Lu(OH)2Cl (P21/m) / r2SCAN and r2SCAN+rVV10 / max. polar LO freq. 3713 cm⁻¹
barium yttrium oxide (Ba2Y2O5) (P4/mmm, #123), electrons as charge carriers / HSE06 + spin-orbit coupling / Seebeck coefficient S at T = 300 K and doping concentration 1e+18 cm⁻³ -453 μV/K / Seebeck coefficient S at T = 300 K and doping concentration 1e+19 cm⁻³ -259 μV/K / Seebeck coefficient S at T = 300 K and doping concentration 1e+20 cm⁻³ -96 μV/K / Seebeck coefficient S at T = 300 K and doping concentration 1e+21 cm⁻³ -27 μV/K